Calculated properties

Compound & Space group & Case & Functional & Remark & Result \\
\hline
cobalt aluminide & Pm$\bar{3}$m & uniaxial strain ε$_{zz}$, z ⊥ (110), ε$_{xx}$ = ε$_{yy}$ = ε$_{xy}$ = 0 & r²SCAN & run without spin, though a magnetic state lies lower at the highest stress; past the first instability in r2SCAN & strain energy (at 15% tensile strain) 224.9 meV/atom; strain energy (at 18% tensile strain) 302.0 meV/atom; strain energy (at 21% tensile strain) 382.9 meV/atom; strain energy (at 24% tensile strain) 465.4 meV/atom; strain energy (at 27% tensile strain) 548.1 meV/atom; strain energy (at 30% tensile strain) 629.6 meV/atom \\
amorphous In-Ga-O with In:Ga = 2:1 & - & In atom (with a share of the trapped electrons; neighbours O at 2.09, 2.13 and 2.23 Å; nearest metal In at 2.83 Å; 3.17 Å from the defect) at interstitial H (charge -1; as a hydroxyl; nearest metals In at 2.8 Å, In at 2.9 Å, Ga at 2.9 Å, In at 3.0 Å and In at 3.1 Å) & r²SCAN & a learned potential made the glass; metals trap two of the electrons, and in HSE06 such forms are almost never as stable as charge +1; includes a lasting rearrangement of the glass & gain of s electrons in the atom's sphere (relative to the same atom without the defect) 0.17 \\
Si$_{3}$H$_{8}$* → SiH$_{3}$SiH$_{2}$SiH$_{2}$* + H* on Ru/Si-terminated RuSi(110) (CsCl-type) with 14.4 Si per nm² already adsorbed & - & surface cell area 0.97 nm² & r2SCAN+rVV10//rev-vdW-DF2 & not checked against measurements; the surface itself rearranges & reaction energy (each species adsorbed separately) -0.37 eV \\
reaction NiCp2* → Ni(cyclo[CCHCHCHCH])(Cp)* + H* on Ni/Si-terminated NiSi(010) (axes b < a < c) & - & - & harmonic transition-state theory on r2SCAN+rVV10//rev-vdW-DF2 & the same calculation in rev-vdW-DF2 missed its lab check on barriers; an adsorbate's ring lies on the surface, and has nearly left its metal & log10 of the backward rate constant in s⁻¹ (300 °C, per site at unit coverages) -11.4 \\
SiO$_{2}$-covered 4H-SiC(11$\bar{2}$0) & - & C atom (bonded to 4 Si at 1.85 to 1.94 Å; 3.1 Å from the defect's centre; 3.8 Å into the 4H-SiC from the interface) at a C vacancy (charge +2; 6.9 Å into the 4H-SiC from the interface) in a stack & PBEsol ΔSCF on HSE06 geometries & atoms' shifts narrowly missed their lab check; one small model of the interface & core-level C 1s binding-energy shift (relative to the same atom without the defect) 0.84 eV; initial-state part of the C 1s shift (relative to the same atom without the defect) 1.03 eV; final-state (screening) part of the C 1s shift (relative to the same atom without the defect) -0.19 eV \\
β-silicon nitride & - & substitutional Tc impurity at the Si site ($\mathrm{Tc_{Si}}$), M$_{tot}$ = 0 μ_B at q = -1, M$_{tot}$ = 1 μ_B at q = -2 & r²SCAN & such values missed their lab check & relaxation energy (charge -1, from the geometry of charge -2) 0.90 eV; Huang Rhys factor (charge -1, from the geometry of charge -2) 23; effective phonon energy (charge -1, along the -1/-2 configuration coordinate) 32 meV; relaxation energy (charge -2, from the geometry of charge -1) 0.73 eV; Huang Rhys factor (charge -2, from the geometry of charge -1) 20; effective phonon energy (charge -2, along the -1/-2 configuration coordinate) 29 meV \\
ring opening of adsorbed cyclo[CH(CH$_{3}$)CH$_{2}$N(CH$_{3}$)$_{2}$SiHO] to SiHN(CH$_{2}$CH(CH$_{3}$)(O))(CH$_{3}$)$_{2}$* on Ni(111) & - & - & rev-vdW-DF2 & not checked against measurements & reaction energy (each species adsorbed separately) 0.90 eV \\
amorphous phase of In-Ga-Zn-O with 2:3:1 cation stoichiometry & - & O atom (bonded to 1 In and 2 Ga; 3.28 Å from the defect) at interstitial H (charge +1; as a hydroxyl; nearest metals Zn at 2.5 Å, Ga at 2.6 Å, In at 2.6 Å, In at 2.7 Å and In at 2.7 Å) & r²SCAN & such values missed their lab check; a learned potential made the glass; the sign means little, as η is near 1 & quadrupole coupling C_Q of ¹⁷O -5.37 MHz; field-gradient asymmetry η 0.93 \\
aqueous cleavage of the Si-Sb bond of Si(OH)3-SbH2 (a cluster model of antimony-doped silicon) by water & - & associative mechanism, in pure water, 3 extra water molecules treated explicitly & ωB97M-V/C-PCM//B3LYP-D4 & this method missed its lab check; the change with temperature is unreliable & log10 of the Eyring rate per bond in s⁻¹ (80 °C, in pure water) 2.9; log10 of the Eyring rate per bond in s⁻¹ (160 °C, in pure water) 3.2 \\
first transition state of Si-O bond breaking in the wet etching of SiO$_{2}$ by aqueous HF$_{2}$⁻ (cluster model Si(OH)$_{3}$-OSi(OSiH$_{3}$)$_{3}$) & - & 3 further explicit waters, etchant at 1 mol/L, associative path; at this point: Si-F forms and H transfer & ωB97M-V/SMD//B3LYP-D4 & - & Si-O Wiberg bond order (bond to the leaving group) 0.67; intrinsic atomic orbital charge on the central Si 1.92 e; intrinsic atomic orbital charge on the leaving O -1.01 e; Si-F Wiberg bond order (forming bond) 0.18 \\
the aqueous conversion of [Si(C3H2O4)2(OH)2]²⁻ (octahedral, singlet, ligand bound by 4 carboxyl O) to [Si(C3H2O4)2(OH)2]²⁻ (trigonal bipyramidal, singlet, ligand bound by 3 carboxyl O) & - & ligand, in any protonation state: malonate & PBE0-D3(BJ)/SMD//B3LYP-D4 with no outer waters & not checked against measurements & standard Gibbs energy change at 25 °C 3.7 kJ/mol \\
amorphous Ga-Zn oxide (Ga:Zn = 2:1) & - & O atom (bonded to 3 Ga and 1 Zn; 2.94 Å from the defect) at interstitial H (charge +1; as a hydroxyl; nearest metals Zn at 2.4 Å, Ga at 2.4 Å, Ga at 2.5 Å, Zn at 2.6 Å and Ga at 2.7 Å) & r²SCAN & such values missed their lab check; a learned potential made the glass & quadrupole coupling C_Q of ¹⁷O 4.01 MHz; field-gradient asymmetry η 0.32 \\